First-principles data

MnFe3Co2Pt4 in Pmm2, fixed MnFe3Co2Ni4 cell
functional: r²SCAN
net magnetic moment μ: 1.68 μB/atom

Fe2PtNiN in P4/mmm, at 15 GPa
functional: v2-sregTM
net magnetic moment μ: 1.22 μB/atom

TlErS2 in P63/mmc
functional: TASK
net magnetic moment μ: 0.75 μB/atom

MgMnRh2 in Fm-3m
functional: LDA
remark: not the ground state
net magnetic moment μ: 0.89 μB/atom